DFT results

RPBE run on H diffusion along the Σ7 (321)[-111] symmetric tilt grain boundary in bcc Mo (remark: the same calculation in r2SCAN missed its lab check) finished: E_seg relative to the most stable bulk Mo site (negative = bound) = -0.76 eV
DFT (r2SCAN) run on Zr diffusion along the coincidence interface of Mo(001) with TiN(001), matched at 8:9 surface cells, rotated by 45°, TiN strained by -0.7% and -0.7% (remark: this method missed its lab check; an idealized interface) finished: E_seg relative to the most stable bulk Mo site (negative = bound) = -1.54 eV